- cubic LiPbRhZr (F-43m, #216): LDA (remark: doubtful) hole effective mass m_h* harmonically averaged over directions 0.938 m₀
- Sc5Ge3 (P63/mcm), Ag substituting for Sc (15-fold site), 1 in 20: vdW-DF-C09 (remark: doubtful: it includes the strain energy of another functional's geometry) energy of substitution 1.85 eV
- monoclinic ordered PtS0.5SeTe0.5 (P2_1, #4), 2D sheet, 3L: HSE calculated VBM–CBM gap 1.41 eV
- Mo3GeSi5 (Imm2), (010) surface, 9.6 Å film: r²SCAN+SOC DOS within ~0.2 eV of E_F 0.491 states/eV per atom
- cubic CaGaInLa (110) (F-43m, #216), film thickness 10.7 Å: HSE calculated VBM–CBM gap 0.00 eV
- Co2Ni (I41/amd), (001) surface, 20.7 Å film: r²SCAN vacuum work function 4.55 eV
- FeCo2Ni2 (R-3m): r²SCAN speed of sound (shear waves, polycrystal) 3.218 km s⁻¹, Debye characteristic temperature from elastic data 484.2 K
- orthorhombic IrO8V2W (Imm2, #44), Mo-for-vanadium substitution (Mo_V) (site 2 of 2), site fraction 1/6: HSE DOS within ~0.4 eV of E_F 0.001 states/eV per atom, total magnetization of the cell 8 μ_B, largest atomic spin magnetic moment 1.643 μ_B
- orthorhombic Cr3MoV4 (Pmmm, #47), neutral Cr vacancy (Vac_Cr) (14-fold site), 32-atom supercell: TM DOS within ~0.4 eV of E_F 1.062 states/eV per atom
- orthorhombic HfNiSi3Ti (Amm2, #38): MACE-MPA-0 (machine-learned potential) compression modulus 130 GPa
- trigonal As3Ca3Mg6P2Sb (P31m, #157): GGA-PBEsol m_e* 0.36 m₀
- HfSnS2Se2 (P3m1), Sb substituting for Sn (next to 6 Se), 1 in 8: r²SCAN+rVV10 (remark: doubtful: the moment doesn't fit the electron count, so bands are partly filled on this k-mesh) calculated gap between the highest occupied and lowest unoccupied levels 0.000 eV
- Ta4V5WC5 (P3m1): SOGGA11 DOS within ~0.4 eV of E_F 0.478 states/eV per atom
- monoclinic Br4CsSTa (C2, #5): r²SCAN hole effective mass m_h* harmonically averaged over directions 1.527 m₀
- Au3Zn (P-6m2), (11-20) surface, 8.7 Å film: r²SCAN calculated VBM–CBM gap 0.00 eV
- orthorhombic Hf3In6Rh4Sc3 (Amm2, #38): r²SCAN DOS within ~0.4 eV of E_F 0.523 states/eV per atom